First-principles data

[DFT-r2SCAN] Li3PSSe3 (Cm): ΔH_f = -0.9 eV atom⁻¹
[DFT-HSE06] CdPb2SSe2 (Imm2): ΔH_f = -0.6 eV atom⁻¹
[DFT-r2SCAN] Ga2AlP2Sb (Imm2): ΔH_f = -0.4 eV atom⁻¹
[SCAN] K2Te5 (C2/m) (remark: doubtful: it includes the strain energy of another functional's geometry): ΔH_f = -0.6 eV atom⁻¹
[DFT-HSE06] AsILi6O5 (F-43m) (remark: doubtful: it includes the strain energy of another functional's geometry): ΔH_f = -1.9 eV atom⁻¹
[RPA@r²SCAN] BGaLi2S4 (I-4): ΔH_f = -1.2 eV atom⁻¹
[SCAN+rVV10] AlIn2N2Sb (P3m1): ΔH_f = -0.3 eV atom⁻¹
[SCAN] TiPdAu (I4mm): ΔH_f = -0.8 eV atom⁻¹